{"formula": "manganese fluoride (MnF₂)", "sg": "Pa-3, no. 205", "experiment": "MnF2 (rutile, P42/mnm): band gap 9.0 eV", "xc": "r2SCAN+U+rVV10", "theoretical smallest direct gap [eV]": 3.47}
{"formula": "ice VIII (H2O)", "sg": "I41/amd", "experiment": "density 1.5 g/cm³ (ice VIII, 110 K); H2O (ice, P63/mmc): optical gap 7.4 eV (ultraviolet absorption edge)", "xc": "r2SCAN0", "theoretical smallest direct gap [eV]": 8.94, "calculated density [g cm⁻³]": 1.58, "E_compound − E_competing phases [meV/atom]": 18}
{"formula": "Y₃NTe₃", "sg": "Imm2, no. 44", "xc": "HSE", "theoretical smallest direct gap [eV]": 2.03, "bandgap calculated with spin–orbit coupling (SOC) [eV]": 1.56}
{"formula": "calcium silver cobalt fluoride (CaAgCoF₆)", "sg": "P2₁/c, no. 14", "xc": "r2SCAN+U", "theoretical smallest direct gap [eV]": 1.01}
{"formula": "VSr₂O₄F", "sg": "P-1, no. 2", "xc": "r²SCAN", "theoretical smallest direct gap [eV]": 4.29}
{"formula": "W₃O₈I₂", "sg": "C2/c, no. 15", "xc": "r2SCANh", "theoretical smallest direct gap [eV]": 1.05, "bandgap calculated with spin–orbit coupling (SOC) [eV]": 0.83, "calculated density [g cm⁻³]": 6.47, "E_compound − E_competing phases [meV/atom]": 10}
{"formula": "bismuth indium oxide (BiInO₃)", "sg": "P-1, no. 2", "xc": "HSE", "theoretical smallest direct gap [eV]": 3.71}
{"formula": "silver vanadium oxide (Ag₃VO₄)", "sg": "Cmcm, no. 63", "xc": "HSE", "theoretical smallest direct gap [eV]": 2.87, "calculated density [g cm⁻³]": 5.67, "E_compound − E_competing phases [meV/atom]": 21}
{"formula": "cobalt oxide (CoO₂)", "sg": "I-42d, no. 122", "xc": "r2SCAN+U", "theoretical smallest direct gap [eV]": 1.71}
{"formula": "strontium lead oxide (Sr₃PbO)", "sg": "P6₃/mmc, no. 194", "xc": "r²SCAN", "theoretical smallest direct gap [eV]": 1.05}
{"formula": "cobalt aluminum oxide (CoAlO₃)", "sg": "Fddd, no. 70", "case": "spin-unpolarized", "xc": "r2SCAN+U", "theoretical smallest direct gap [eV]": 3.16}
{"formula": "GaGe2Te", "sg": "P-3m1", "xc": "r²SCAN", "theoretical smallest direct gap [eV]": 0.61}
{"formula": "lithium lanthanum arsenide (Li₃LaAs₂)", "sg": "Pbcn, no. 60", "xc": "r²SCAN", "theoretical smallest direct gap [eV]": 0.70}
{"formula": "Nb₂SiO₇", "sg": "C2, no. 5", "xc": "r2SCAN+rVV10", "theoretical smallest direct gap [eV]": 3.51}
{"formula": "TlFeTe2", "sg": "P21/c", "experiment": "TlFeTe2 (phase not stated): band gap 0.42 eV (electrical conductivity vs temperature)", "xc": "HSE", "theoretical smallest direct gap [eV]": 1.23, "bandgap calculated with spin–orbit coupling (SOC) [eV]": 1.18}
{"formula": "lanthanum gadolinium oxide (La₁₃Gd₃O₂₃)", "sg": "P3m1, no. 156", "xc": "HSE", "theoretical smallest direct gap [eV]": 1.32}
{"formula": "Ca₄TeSe₃", "sg": "R-3m, no. 166", "xc": "HSE", "theoretical smallest direct gap [eV]": 3.15}
{"formula": "indium aluminum oxide (InAlO₃)", "sg": "Pnma, no. 62", "xc": "HSE", "theoretical smallest direct gap [eV]": 4.21, "calculated density [g cm⁻³]": 6.47, "E_compound − E_competing phases [meV/atom]": 60}
{"formula": "zirconium titanium vanadium oxide (ZrTiVO₆)", "sg": "P2₁/c, no. 14", "xc": "r2SCAN+U", "theoretical smallest direct gap [eV]": 1.18}
{"formula": "LaWO3", "sg": "Pnma", "xc": "HSE", "theoretical smallest direct gap [eV]": 1.79, "calculated density [g cm⁻³]": 9.39, "E_compound − E_competing phases [meV/atom]": 361}
{"formula": "Ru₂TiAlSr₃KO₁₂", "sg": "Fd-3m, no. 227", "xc": "HSE", "theoretical smallest direct gap [eV]": 1.59}
{"formula": "copper gold sulfide (CuAuS)", "sg": "Cmcm, no. 63", "xc": "HSE", "theoretical smallest direct gap [eV]": 1.22}
{"formula": "hafnium niobium oxide (HfNb₂O₇)", "sg": "Pnna, no. 52", "xc": "r2SCAN+rVV10", "theoretical smallest direct gap [eV]": 2.99}
{"formula": "Sr2YCoO5", "sg": "P21", "xc": "r2SCAN+U", "theoretical smallest direct gap [eV]": 1.70}
{"formula": "Li3WO4(OH)", "sg": "P1", "xc": "HSE", "theoretical smallest direct gap [eV]": 5.39, "bandgap calculated with spin–orbit coupling (SOC) [eV]": 5.27}
{"formula": "Ba₃BO₃Br₃", "sg": "P-1, no. 2", "xc": "HSE", "theoretical smallest direct gap [eV]": 5.55}
{"formula": "SnWO4", "sg": "Pnna", "experiment": "band gap 1.7 eV (α (orthorhombic), indirect, approximate); SnWO4 (β, P213): band gap 2.7 eV (approximate)", "xc": "HSE", "theoretical smallest direct gap [eV]": 2.41, "bandgap calculated with spin–orbit coupling (SOC) [eV]": 2.31, "calculated density [g cm⁻³]": 7.31, "E_compound − E_competing phases [meV/atom]": 11}
{"formula": "aluminum niobium molybdenum oxide (AlNbMoO₇)", "sg": "C2/m, no. 12", "case": "spin-unpolarized", "xc": "r2SCAN+rVV10", "theoretical smallest direct gap [eV]": 3.21}
{"formula": "Th₂LaAs₃Te", "sg": "P2₁2₁2₁, no. 19", "xc": "HSE", "theoretical smallest direct gap [eV]": 0.70, "bandgap calculated with spin–orbit coupling (SOC) [eV]": 0.47}
{"formula": "indium tantalum fluoride (InTaF₈)", "sg": "P-1, no. 2", "xc": "r2SCAN+rVV10", "theoretical smallest direct gap [eV]": 5.87}
{"formula": "zinc gallium tin antimonide (ZnGaSnSb₃)", "sg": "I-4, no. 82", "xc": "r2SCAN+rVV10", "theoretical smallest direct gap [eV]": 0.28}
{"formula": "CoInF7", "sg": "Cm", "xc": "r2SCAN+U+rVV10", "theoretical smallest direct gap [eV]": 2.41}